First-principles data

[rev-vdW-DF2] Mo(CH2CHCH2)Cp(CO)2 adsorbed on Mo(110) precovered with 1.7 (Cp) per nm², 1.75 nm² cell (remark: an adsorbed state may be short-lived): q_ads (Bader) = -2.89 e, ΔWF on adsorption = -0.20 eV, top harmonic vibrational frequency of the adsorbed species = 3167 cm^-1
[rev-vdW-DF2] SiHI₂ adsorbed on CoSi₂(110) exposing both Co and Si atoms (remark: some starts fell apart, so it may be short-lived): q_ads (Bader) = -0.04 e, ΔΦ upon adsorption (1 adsorbate per 1.21 nm²) = -0.10 eV, top harmonic vibrational frequency of the adsorbed species = 2080 cm^-1
[r2SCAN+rVV10] BiPh3 adsorbed on hydroxylated α-Al2O3(0001), with 15.3 bridging OH per nm², intact molecule, surface coverage 0.73 nm^-2: adsorbate net charge from Bader analysis = 0.01 e, adsorption-induced vacuum level shift = 0.04 eV
[r2SCAN+rVV10] CH₄/a-SiO₂ with 4.1 surface Si-CH₃ groups per nm², intact molecule, surface coverage 0.69 nm^-2 (remark: one small patch, and a learned potential made the glass): adsorbate net charge from Bader analysis = 0.00 e, adsorption-induced vacuum level shift = 0.02 eV
[rev-vdW-DF2] Ru(CO) adsorbed on Ru(0001) precovered with 9.8 CO per nm², 1.02 nm² cell (remark: an adsorbed state may be short-lived): q_ads (Bader) = 0.10 e, ΔWF on adsorption = -0.24 eV, top harmonic vibrational frequency of the adsorbed species = 1819 cm^-1
[rev-vdW-DF2] H adatom on Si-terminated tetragonal MoSi₂(112) at an initial F coverage of 9.7 nm⁻², cell cross-section 1.24 nm^2 (remark: the surface itself rearranges; may include a further rebuilding of the surface): q_ads (Bader) = -0.60 e, ΔWF on adsorption = 0.06 eV, top harmonic vibrational frequency of the adsorbed species = 1696 cm^-1
[r2SCAN+rVV10] adsorbed SiCl₄ on the Si₀.₅Ge₀.₅(100)-2×1 surface with singly Cl-terminated dimers (one Cl per dimer atom), intact molecule, surface coverage 0.82 nm^-2 (remark: one random arrangement of the alloy): adsorbate net charge from Bader analysis = 0.00 e, adsorption-induced vacuum level shift = 0.02 eV
[rev-vdW-DF2] ZnCl adsorbed on Co(0001): q_ads (Bader) = -0.01 e, ΔΦ upon adsorption (1 adsorbate per 0.85 nm²) = 0.94 eV, top harmonic vibrational frequency of the adsorbed species = 406 cm^-1
[r2SCAN+rVV10] RuCp2 adsorbed on β-Si3N4(0001) with 6.0 OH and 6.0 NH per nm², intact molecule, surface coverage 0.67 nm^-2 (remark: the surface is metastable, as it has a lower form): adsorbate net charge from Bader analysis = 0.07 e, adsorption-induced vacuum level shift = -0.73 eV
[rev-vdW-DF2] CNH adsorbed on Al-terminated γ-TiAl(110): q_ads (Bader) = -2.03 e, ΔΦ upon adsorption (1 adsorbate per 1.37 nm²) = -0.22 eV, top harmonic vibrational frequency of the adsorbed species = 3349 cm^-1
[rev-vdW-DF2] OSiO on the (211) surface of iridium: q_ads (Bader) = -0.03 e, ΔΦ upon adsorption (1 adsorbate per 1.09 nm²) = 0.26 eV, top harmonic vibrational frequency of the adsorbed species = 963 cm^-1
[r2SCAN+rVV10] hexafluoroacetylacetone (enol) adsorbed on bare NiSi(010), in the setting Pnma, whose b is the shortest axis, intact molecule, surface coverage 0.89 nm^-2 (remark: the thin slab distorts; the surface is metastable, as it has a lower form): adsorbate net charge from Bader analysis = -1.90 e, adsorbate-induced work-function shift, Δφ = 0.16 eV